According to DFT-r2SCAN, hexagonal HfAuGa in P6̄m2 has a bulk modulus B of 146 GPa.